First-principles data

Compound  System  Functional  Remark  Bond length averaged over the stretching bonds [Å]
α-cristobalite SiO2(101) surface with 4.9 NH2/nm²  band of the Si-N stretch of NH2 bonded to Hf and Si (mixed with the motion of the slab's own bonds; 2 modes per cell) at the reacting site after the step N-H* + HfCl4 → N-HfCl3* + HCl, A_cell = 1.6 nm²  rev-vdW-DF2  one of several forms of this termination; the product may have lower forms  1.752